Simulation summary

compound  system  method  remark  harmonic frequency [cm^-1]
bare Mo(110)  band of the B-Cl stretch of Cl bonded to B and Mo (mixed with the symmetric Mo-B stretch of B bonded to two Cl and three Mo; one mode per cell) at the reacting site after the step BCl3 → BCl2* + Cl*, 1.1 nm² cell  r2SCAN+rVV10  such values missed their lab check in r2SCAN+rVV10; the product may have lower forms  647
Ru(0001) covered by a quarter monolayer of hcp-hollow O in a (2×2) structure  band of the C-C stretch of CH3 bonded to C (mixed with the skeletal bend at C bonded to three C and Pt; skeletal bend at Pt bonded to seven C and two Ru; one mode per cell) at the reacting site after the step Pt(MeCp)Me3 → Pt(MeCp)Me2* + Me*, slab model with a cell area of 1.0 nm²  rev-vdW-DF2  such values missed their lab check in r2SCAN+rVV10; the product may have lower forms  619